DFT results

Calculations on dissociative attachment of a free electron to an isolated VBr molecule producing V and Br⁻ with CCSD(T)//ωB97X-D3(BJ) (remark: not checked against measurements; a ground state's spin is unsure) yield a thermochemical threshold at 0 K of 0.29 eV.
Calculations on the gas-phase ion-pair formation e⁻ + AlMe(CF3) → AlMe⁺ + CF3⁻ + e⁻ with B2GP-PLYP-D3(BJ)//ωB97X-D3(BJ) (remark: not checked against measurements) yield a thermochemical threshold at 0 K of 7.86 eV.
Calculations on a Ga atom (neighbours O at 1.82, 1.85, 1.89 and 1.95 Å; nearest metal Ga at 3.03 Å; 2.82 Å from the defect) at interstitial H (charge 0; as H on metal; nearest metals Zn at 1.7 Å, Ga at 2.2 Å, Zn at 2.8 Å, Ga at 2.8 Å and Ga at 3.0 Å) in InGaZnO<sub>4</sub> with an amorphous structure with LAK on r2SCAN geometries (remark: a learned potential made the glass; this form is never the stable one in HSE06) yield a s contribution to the local spin moment in the PAW sphere of -0.004 electrons, a p-projected spin density integrated over the atomic PAW sphere of -0.004 electrons and a n<sub>d</sub>↑ − n<sub>d</sub>↓ in the atom's PAW sphere of 0.002 electrons.
With ωB97M-V//ωB97X-D3(BJ), we obtain for the gas-phase dissociative electron attachment e⁻ + MoMe(CO) → MoMe⁻ + CO (remark: not checked against measurements) a thermochemical threshold at 0 K of 0.34 eV.
With DFT-r2SCAN, we obtain for the Σ67 (337)[1-10] symmetric tilt grain boundary in diamond-cubic Si (remark: not checked against measurements; a lower structure may exist; may depend on the cell's size) an ideal work of separation of 2.56 J/m2.
Calculations on rutile TiO2 with 1 Ca for Ti and 2 interstitial H in 16 formula units (lowest arrangement found, stress-free, space group P1) with r2SCAN+rVV10 (remark: not checked against measurements; the rutile cell can't hold a distortion that may lower it) yield an O weight at the valence band maximum (VBM) of 0.98, a relative contribution of Ti orbitals to the CB edge of 0.95 and a relative contribution of O orbitals to the CB edge of 0.05.
Calculations on a gain peak (mostly the antisymmetric deformation of CH3 bonded to N; the lower in wavenumber of 2 such) in the infrared difference spectrum (after less before, reacting groups only, field normal to the surface, 20 cm-1 line width) of the step N-H* + SiMe3(NMe2) → N-SiMe2(NMe2)* + CH4 on β-Si<sub>3</sub>N<sub>4</sub>(0001) with surface densities of 6.0 nm⁻² for NH<sub>2</sub> and 6.0 nm⁻² for NH (supercell cross-section 1.5 nm²) with r2SCAN+rVV10 (remark: not checked against measurements; the product may have lower forms) yield an increase in I<sub>IR</sub> per cell, reported as one line of the same peak amplitude of 6.0 km/mol.
Calculations on P incorporated on the N sublattice in w-AlN (most favourable atomic arrangement for each defect charge) with DD-r2SCAN (remark: not checked against measurements) yield a (2+/+) defect level above the top of the valence band of 0.95 eV, a pressure coefficient of ε(+2/+1) − E<sub>V</sub> of 3 meV/GPa and a pressure dependence of the (+2/+1) level depth below E<sub>C</sub>, d(E<sub>C</sub> − E<sub>T</sub>)/dP of 41 meV/GPa.
With RPBE//rev-vdW-DF2, we obtain for breakdown of Rh(C<sub>2</sub>H<sub>4</sub>)(CO)<sub>2</sub> already adsorbed on Al/Rh-terminated RhAl(110) into Rh(CO)<sub>2</sub>* and C<sub>2</sub>H<sub>4</sub>* an energy barrier for the surface reaction from the adsorbed initial state of 0.56 eV.
Calculations on polar orthorhombic (Pca21) ZrO2 with Si on 6.25% of the cation sites ((001) film at -2% biaxial strain, one quasi-random Zr30Si2O64 cell, uniform polarization reversal with the polar and spacer layers swapping roles) with HSE06 on r2SCAN+rVV10 geometries (remark: not checked against measurements; the path passes a structure below both polar states) yield a transition-state energy for polarization switching, relative to the initial polar state of 12.3 meV per formula unit.
With transition-state theory on r2SCAN+rVV10, we obtain for tricarbonyl(1,3-cyclohexadiene)ruthenium adsorbed on a full inhibitor layer of acetic acid (bound by AcOH + OH* → C2H3O2* + H2O; 3.4 per nm²) on a-SiO<sub>2</sub> slab with 4.1 surface OH per nm² (10 Pa gas pressure, 1.45 nm² cell) (remark: not checked against measurements; one patch of a glass that a learned potential made; the slab has a lower form; with estimated vibrations) a log₁₀ of the equilibrium fractional surface coverage of the undissociated molecule at 250 °C, reactions excluded of -7.9.
Calculations on the gas-phase reaction CuCl → Cu + Cl with PBE0-D3(BJ) yield a Cu-Cl bond length to the leaving ligand in the reactant of 2.050 Å, a Σ(Wiberg-Mayer bond orders) to the leaving ligand of 0.71, a reciprocal of the compliance constant of the bond that breaks of 229 N/m, a Bader charge of the leaving ligand in the reactant of -0.56 e and an electronic dissociation energy to unrelaxed fragments of 360 kJ mol⁻¹.
With r2SCAN-D4/SMD//B3LYP-D4, we obtain for the aqueous cleavage of the Si-N bond of Si(OH)2F-NHSiH3 (a cluster model of silicon nitride) by OH⁻ (3 further explicit waters, etchant at 1 mol/L, associative path) (remark: this method missed its lab check) a ΔG<sub>TS4</sub> relative to the sum of the isolated reactants (Si-N scission, T = 25 °C) of -3.3 kJ mol⁻¹ and a free energy of the product complex with respect to the isolated reactants at 25 °C of -56.6 kJ mol⁻¹.
With r2SCAN+rVV10, we obtain for tetrakis(dimethylamido)molybdenum adsorbed on a full inhibitor layer of acetic acid (bound by AcOH → C2H3O2* + ½ H2; 5.6 per nm²) on bare TiN(100) slab (simulation cell cross-section 1.78 nm²) (remark: its electronic state is in doubt) a shortest H(molecule)–H(inhibitor) distance of 2.25 Å, a height of the precursor Mo atom above the topmost heavy atom of the undisturbed layer of 3.4 Å and a total Bader charge of the adsorbed molecule of 0.16 e.
With optB88-vdW//rev-vdW-DF2, we obtain for the reaction TiCl4* + Si* → TiCl3* + SiCl* on Si-terminated C49-TiSi2(021) (axes a < c < b) (remark: this method puts whole depositions too far uphill; the surface itself rearranges) a reaction energy at infinite separation of the adsorbed species of -1.06 eV.
With harmonic transition-state theory on optB88-vdW//rev-vdW-DF2, we obtain for cyclo[C(CH(CH<sub>3</sub>)<sub>2</sub>)CH<sub>2</sub>CH<sub>2</sub>CH(CH<sub>3</sub>)CH<sub>2</sub>CH<sub>2</sub>]* → cyclo[C(CH(CH<sub>3</sub>)<sub>2</sub>)CH<sub>2</sub>CH<sub>2</sub>CH(CH<sub>3</sub>)CH<sub>2</sub>CH]* + H* on Ru(10-11) (remark: the same calculation in rev-vdW-DF2 missed its lab check on barriers) a log10 of the forward rate constant in s⁻¹ at 200 °C of 13.0, a log10 of the forward rate constant in s⁻¹ at 300 °C of 13.1, a log10 of the forward rate constant in s⁻¹ at 400 °C of 13.1 and a log10 of the reverse reaction rate per site in s⁻¹ at unit coverages and 300 °C of 6.0.
Calculations on the reaction Ta(NH2)F5* → TaF5* + NH2* on N-terminated ε-TaN(10-11) with r2SCAN+rVV10//rev-vdW-DF2 (remark: the same calculation in rev-vdW-DF2 missed its lab check; a bond is so stretched that an adsorbate may be little more than its pieces; the barrier may be far too high, as the path may not begin at the reactant's lowest pose) yield an energy barrier for the surface reaction from the adsorbed initial state of 1.23 eV.
Calculations on a C atom (in C5H5Hf; bonded to H, 2 C and Hf; one of 5 alike) of the adsorbed product of the step O-H* + (O)2Hf(C5H5)(NMe2)* → (O)3Hf(C5H5)* + HNMe2 (earlier: HfCp(NMe2)3 binds at O-H and loses NMe2 as HNMe2, then the grafted group loses NMe2 as HNMe2 to another O-H) on surface-hydroxylated m-HfO<sub>2</sub>(-111) (2.3 OH_t and 2.3 OH_br per nm²) (at a coverage of 0.76/nm²) with r2SCAN+rVV10 (remark: the product may have lower forms) yield an interatomic distance between bonded C and H atoms of 1.08 Å, a d<sub>min</sub>(C–C) of 1.41 Å, a d<sub>max</sub>(C–C) of 1.42 Å, an interatomic distance between bonded C and Hf atoms of 2.56 Å and a vertical position with respect to the top non-H surface atom prior to adsorption of 2.4 Å.
With r2SCAN ΔSCF on r2SCAN+rVV10 geometries, we obtain for a C atom (in C3H10AlN; bonded to 3 H and N; one of 3 alike) of reacted AlH3(NMe3) (split into C3H11AlN (on Co and Si) and H (on Co)) on bare CoSi2(111), ending in a Si-Co-Si trilayer (coverage 0.91 per nm²) (remark: its lab check passed, but had no case like this; other products may be lower; the hole is probably overscreened in this small cell) a C 1s binding energy (referenced to the Fermi level, calibrated to one measured line) of 286.78 eV.
Calculations on the reaction Si2H6* + I* → SiH3SiH2* + HI* on Si-terminated Mo3Si(110) with RPBE//rev-vdW-DF2 (remark: not checked against measurements; an adsorbate has partly split) yield a reaction energy at infinite separation of the adsorbed species of 0.58 eV.
Calculations on a single Mo adatom on Co(0001) with Al in a quarter of its top layer with RPBE (remark: the program warned about an electronic state; the added element's arrangement is assumed) yield a nearest-neighbor Co distance at the saddle point of the minimum-barrier hop of 2.09 Å, an adatom height at the transition state of the easiest hop, relative to the clean surface's outermost atom of 1.41 Å, a Bader charge at the transition state of the lowest-barrier hop of -0.10 e and a Hirshfeld spin moment (absolute value) of the diffusing adatom at the top of the lowest hopping barrier of 0.19 Bohr magnetons.
Calculations on gaseous RhCp(CO)(PH3)⁻ (doublet, anion of: carbonyl(cyclopentadienyl)(phosphine)rhodium) with ωB97X-D3(BJ) yield a Rh Hirshfeld charge of 0.07 e, a Hirshfeld charge of the cyclopentadienyl ligand of -0.62 e, a CO ligand charge (Hirshfeld) of -0.35 e, a Hirshfeld partial charge on the phosphine ligand of -0.10 e, a net Hirshfeld spin population at the Rh site of 0.54 and a Hirshfeld spin population ρ<sub>s</sub>(Cp) of 0.19.
Calculations on the As-F pair (As<sub>N</sub>–F<sub>N</sub>) in wurtzite GaN (in the q = +2 charge state) with DFT-r2SCAN yield a Bader atomic charge at a single Ga site (distance to defect centre: 3.6 Å) of 1.64 e, a Bader atomic charge at a single N site (distance to defect centre: 3.9 Å) of -1.62 e, a N Bader charge averaged over 2 atoms located 4.1 Å from the center of the defect of -1.60 e and a N Bader charge averaged over 2 atoms located 4.5 Å from the center of the defect of -1.60 e.
Calculations on LaPt in Cmcm (after r2SCAN structural relaxation, unit cell with a < c < b) with DFT-r2SCAN yield a Sharvin conductance per unit area through the (111) plane of 0.726 ×10¹⁵ S/m².
With BEEF-vdW on rev-vdW-DF2 geometries, we obtain for an ordered monolayer of the phosphonic acid C4H11O3P (R-PO(OH)2 → RPO3H* + H*, R = butyl, H* on a surface anion) on bare wurtzite ZnO(10-10) (surface density 3.98 molecules per nm², 2 in each cell) (remark: not checked against measurements; a proton has passed between the heads, so the equation gives their average form) a per-molecule reaction energy ΔE<sub>r</sub> (from the uncoated surface and gaseous reactant, ΔE<sub>r</sub> < 0 favorable) of -2.77 eV.
Calculations on C<sub>2</sub>H<sub>6</sub> adsorbed at the (011) face of IrSi with Si termination (axis convention b < a < c) with detailed balance with unit sticking on r2SCAN+rVV10//rev-vdW-DF2 (remark: the same calculation in rev-vdW-DF2 missed its lab check on binding energies) yield a lg(k<sub>des</sub>/s⁻¹) at T = 200 °C of 11.1, a lg(k<sub>des</sub>/s⁻¹) at T = 300 °C of 11.5 and a lg(k<sub>des</sub>/s⁻¹) at T = 400 °C of 11.7.
With ωB97M-V//ωB97X-D3(BJ), we obtain for the gas-phase dissociation SiMe2F2 → SiMeF2 + CH3 (remark: not checked against measurements) a bond strength (BDE, 0 K) of 4.25 eV.
Calculations on the gas-phase dissociation YCl3(NHMe2)⁻ → YCl2(NHMe2) + Cl⁻ with ωB97M-V//ωB97X-D3(BJ) (remark: not checked against measurements) yield a dissociation energy (T = 0 K) of 2.58 eV.
Calculations on tetragonal P42/nmc Hf<sub>0.5</sub>Zr<sub>0.5</sub>O<sub>2</sub> with Lu substituting 12.5% of the cation sites and charge-compensating vacancies on 3.12% of the O sites (no applied stress, one SQS realization with cell contents Hf<sub>14</sub>Zr<sub>14</sub>Lu<sub>4</sub>O<sub>62</sub>) with DFT-PBEsol (remark: not checked against measurements) yield a calculated E<sub>g</sub> (counting any defect levels) of 3.89 eV.
Calculations on the band of the bend of OH bonded to three La (mixed with the bend of OH bonded to two La; the 4th highest in wavenumber of 6 such; 5 modes per cell) on La<sub>2</sub>O<sub>3</sub>(0001) (hexagonal, hydroxylated, 10.0 OH/nm²) (supercell cross-section 1.2 nm²) with DFT-PBEsol (remark: such values missed their lab check in r2SCAN+rVV10; one of several forms of this termination) yield an intensity-weighted harmonic frequency ΣI_iω_i/ΣI_i of 683 cm^-1.
Calculations on tetragonal P42/nmc HfO<sub>2</sub> with Ga substituting 18.8% of the cation sites and charge-compensating vacancies on 4.69% of the O sites (no applied stress, one SQS realization with cell contents Hf<sub>26</sub>Ga<sub>6</sub>O<sub>61</sub>) with HSE06 on r2SCAN+rVV10 geometries (remark: not checked against measurements; the tetragonal cell is distorted, and is tetragonal only on average) yield a calculated E<sub>g</sub> (counting any defect levels) of 5.66 eV.
Calculations on the wet chemical oxidation of the Ge-Te bond in GeTe (cluster model GeH<sub>2</sub>(OH)-TeGeH<sub>3</sub>) by aqueous Br<sub>2</sub> (explicit solvation by 3 extra waters, 1 molar etchant, oxidation in more than one elementary step) with ωB97M-V/SMD//B3LYP-D4 (remark: this method missed its lab check; the vibrations don't confirm a saddle) yield a Gibbs energy of the second transition state relative to the separated reactants (Ge-O forms, Ge-Te breaks and Br-Br breaks, 25 °C) of -41.5 kJ/mol.